Computed values

We ran r²SCAN on a neutral C vacancy in Zr2NbC3 (space group Pnma) and found that its vacancy-induced change in total magnetic moment is 0.00 μ_B.

When a neutral O vacancy in Na6ScNb3Si6O24 (space group P1) is calculated with r²SCAN, the vacancy-induced change in total magnetic moment is 0.00 μ_B.

When the neutral O vacancy in La₂InO₂ (space group I4/mmm) is calculated with r²SCAN, the vacancy-induced change in total magnetic moment is 0.14 μ_B.

We ran r2SCAN+D4 on a neutral Se vacancy in HgGa2Se3 (space group P21/m) and found that its vacancy-induced change in total magnetic moment is 0.00 μ_B.